Calculated properties

rev-vdW-DF2 predicts that the reaction of adsorbed cyclo[C(CH2CH3)(O)CHCHCHCHCH] with adsorbed O to adsorbed cyclo[C(CH2CH3)(O)CCHCHCHCH] and OH on Mo(321) (remark: this method missed its lab check) has an activation barrier from the separately adsorbed reactants of 1.52 eV.
optB88-vdW//rev-vdW-DF2 predicts that the reaction NH3* + O* → NH2* + OH* on Al/Ni-terminated NiAl(110) (remark: the same calculation in rev-vdW-DF2 missed its lab check) has an activation barrier from the separately adsorbed reactants of 0.87 eV.
optB88-vdW//rev-vdW-DF2 gives the CH2CC + O → CHCC + OH reaction with all species adsorbed on Ru(10-15) (remark: the same calculation in rev-vdW-DF2 missed its lab check; a much lower path may exist) an activation barrier from the separately adsorbed reactants of 1.92 eV.
rev-vdW-DF2 gives the reaction TiCl* + H* → Ti* + HCl* on Al-terminated Al3Ti(110) (remark: this method missed its lab check; a lower minimum lies just before the saddle) an activation barrier from the separately adsorbed reactants of 2.25 eV.
optB88-vdW//rev-vdW-DF2 predicts that the conversion of surface-bound WCl5 and AlH3 into surface-bound AlH3Cl and WCl4 on W(110) (remark: the same calculation in rev-vdW-DF2 missed its lab check; the barrier may be far too high, as the path may not begin at the reactant's lowest pose; only an estimate, as no saddle converged) has an activation barrier from the separately adsorbed reactants of 1.38 eV.
RPBE//rev-vdW-DF2 predicts that the reaction Rh(cod)(Cp)* + H* → Rh(cod)* + CpH* on Rh(111) (cod: 1,5-cyclooctadiene) (remark: the path may rise further; only an estimate, as no saddle converged) has an activation barrier from the separately adsorbed reactants of 0.88 eV.
r²SCAN+rVV10//rev-vdW-DF2 predicts that the reaction Mo((CH3)3CN)2(N(CH3)2)2(NH)* + H* → Mo((CH3)3CN)2(N(CH3)2)(NH)* + HN(CH3)2* on Mo/N-terminated β-Mo2N(001) (remark: the same calculation in rev-vdW-DF2 missed its lab check) has an activation barrier from the separately adsorbed reactants of 1.84 eV.
RPBE//rev-vdW-DF2 gives the step Ti(CH3)Cl3* + H* → Ti(CH3)Cl2* + HCl* on the Si-terminated (111) facet of the C54 phase of TiSi2 an activation barrier from the separately adsorbed reactants of 1.39 eV.
optB88-vdW//rev-vdW-DF2 predicts that the reaction Ir(acac)(CO)2* + O* → Ir(CH3C(O)CC(CH3)O)(CO)2* + OH* on Ir(111) (acac: acetylacetonate) (remark: the same calculation in rev-vdW-DF2 missed its lab check) has an activation barrier from the separately adsorbed reactants of 1.64 eV.
r²SCAN+rVV10//rev-vdW-DF2 gives the reaction of adsorbed cyclo[CH(O)CH2CH2CHCHCH2CH2CH] with adsorbed O to adsorbed cyclo[C(O)CH2CH2CHCHCH2CH2CH] and OH on Cu(111) (remark: the same calculation in rev-vdW-DF2 missed its lab check) an activation barrier from the separately adsorbed reactants of 1.04 eV.
rev-vdW-DF2 predicts that H* + NbBr5* → HBr* + NbBr4* on Si-terminated NbSi2(10-12) (remark: this method missed its lab check; a lower path, on which other bonds change too, may exist; probably too high; only an estimate, as no saddle converged; further bonds break past the saddle) has an activation barrier from the separately adsorbed reactants of 1.53 eV.